Simulation summary

* AlBN2 (Cm), +0.8% biaxial strain in the (100) plane: PET-MAD-S 1.6 (machine-learned potential) atomic volume 9.0 Å³/atom